| Crystal | Symmetry | Functional | Result |
|---|---|---|---|
| ZrSnTe3 | Pnma | r²SCAN+rVV10 | barycentre of the filled part of the Te 5s band referenced to the valence band edge E_v -11.09 eV; 5p-projected electron count per Te site in the occupied bands 4.4; barycentre of the filled part of the Te 5p band referenced to the valence band edge E_v -2.55 eV |
| Ba2Rh3AgSn4 intermetallic | P-4m2 | DFT (r2SCAN) | interband part of Im ε(ω) at a photon energy of 3 eV 6.5; interband part of Im ε(ω) at a photon energy of 5 eV 6.1 |
| lead actinium indium telluride Pb2AcInTe4 | I-4m2 | r²SCAN+rVV10 | atomic volume 35.8 Å³ per atom |
| Tl3SbS3 | R3m | r²SCAN+rVV10 | zz component of the Tl electric-field-gradient tensor in its principal axis system -11.6 ×10²¹ V/m²; asymmetry parameter of the electric field gradient at Tl 0.26; zz component of the Sb electric-field-gradient tensor in its principal axis system -25.0 ×10²¹ V/m²; asymmetry parameter of the electric field gradient at Sb 0.00; Sb quadrupolar coupling magnitude 329 MHz; highest-frequency Sb NQR line 98.6 MHz |
| InRh4Te8 | F-43m | r²SCAN+rVV10 | bulk elastic modulus 55 GPa |
| cesium gold uranium telluride Cs2Au2UTe4 | C2/m | r²SCAN+rVV10 | formation energy from the elements -0.88 eV atom⁻¹ |
| copper manganese plutonium oxide CuMnPu2O8 | Cmmm | r²SCAN+U | distance to the convex hull 177 meV atom⁻¹; density 8.44 g/cm³ |
| C10H12AgN5O3 | C2/c | r²SCAN + spin-orbit coupling | spin-orbit-induced spin splitting in the valence band 0.00 meV; coefficient α of the SOC-induced valence-band spin splitting 0.00 eV Å; conduction-band spin splitting Δ_c 0.00 meV; spin-splitting strength α in the conduction band 0.00 eV Å |
| AgSeO3 | P21/m | hybrid DFT (HSE06) | largest absolute integrated magnetization in any Ag atomic sphere 0.23 μ_B |
| potassium zinc cobalt fluoride K2ZnCoF6 | Fm-3m | r²SCAN+U shifted to the HSE06 gap | zero-frequency electronic refractive index 1.49; high-frequency relative permittivity 2.23; refractive index at 589 nm 1.50; reciprocal dispersive power 82; absorption threshold for vertical transitions at α = 1 μm⁻¹ 6.67 eV; calculated E_onset − E_g 1.54 eV |
| Ba2SrIr | Cmcm | r²SCAN+rVV10 | total m_s (with SOC) 0.17 μB per formula unit |
| La6Ru2In intermetallic | C2/m | DFT (r2SCAN) | hyperbolic spectral bandwidth Δ(ħω) 0.00 eV; mean interband ε″ (800–2500 nm) 40 |